Computed values

When La_Zr–W_Hf in ZrHfO4 [Pc, monoclinic] (polar orthorhombic phase, Hf and Zr in alternate (001) planes, charge -2, spin 3/2, about C1 symmetry, nucleus: Zr with 7 O at 2.05 to 2.25 Å, 3.38 Å from the atom with the most spin) is calculated with PBEsol on HSE06 geometries (remark: hardly checked against measurements for such a metal; the isotropic part lacks core polarization), the Zr-91 spin-dipolar hyperfine constant A_dip (A∥ = A_iso + 2A_dip) is 0.27 MHz.